Simulation summary

(101) surface of α-cristobalite SiO2 with 4.9 Q³ silanols/nm², band of the skeletal bend at N bonded to two C, Hf and Mg (mixed with the Hf-N stretch of N bonded to two C, Hf and Mg; one mode per cell) at the reacting site after the step Mg-O-H* + Hf(NMe2)4 → Mg-O-Hf(NMe2)3* + HNMe2 (earlier: MgCp2 binds at O-H and loses Cp as CpH, then H2O replaces the grafted group's Cp with OH, releasing CpH), 1.6 nm² supercell
functional: r²SCAN+rVV10
remark: not checked against measurements; the product may have lower forms
infrared intensity per cell for polarization perpendicular to the surface: 1.4 km/mol